Computed values

When an As atom (bonded to 2 Ga at 2.48 Å and 2 In at 2.63 to 2.70 Å; 3.6 Å from the defect's centre; 4.0 Å into the In0.5Ga0.5As from the interface) at O on As's site with added H (charge 0; 4.4 Å into the In0.5Ga0.5As from the interface) in a stack of Al2O3 on As-terminated In0.5Ga0.5As(001) is calculated with HSE06 ΔSCF (remark: atoms' shifts narrowly missed their lab check; one small model of the interface; the alloy is an ordered stand-in), the core-level As 3d binding-energy shift (relative to the same atom without the defect) is 0.02 eV.
We ran rev-vdW-DF2 on H2S on an otherwise clean Rh(111) surface (undissociated, 1.01 molecules/nm²) (remark: the same calculation in r2SCAN+rVV10 missed its lab check; at best metastable, as a reacted form is lower in r2SCAN+rVV10) and found that its adsorption energy (negative if bound) is -1.03 eV.